Calculated properties

r2SCAN+U+rVV10 predicts that trigonal Ti3PoCl7 (P3m1) has a layer step in vacuum level of 0.15 eV, a layer net moment of 3 μB per formula unit, a layer thickness between outermost nuclei of 3.44 Å, a layer strain when freed of 0.2 %, a layer spacing in the crystal of 6.37 Å and a shortest contact between layers of 3.69 Å.
r2SCAN+rVV10 gives orthorhombic BiHSe2O6 (Cmc21) a layer step in vacuum level of 0.46 eV, a layer thickness between outermost nuclei of 5.70 Å, a layer spacing in the crystal of 8.59 Å and a shortest contact between layers of 2.93 Å.
r2SCAN+rVV10 predicts that rhombohedral SrTlSCl (R3m) has a layer step in vacuum level of 1.75 eV, a layer thickness between outermost nuclei of 4.88 Å, a layer strain when freed of -0.3 %, a layer spacing in the crystal of 7.74 Å and a shortest contact between layers of 3.68 Å.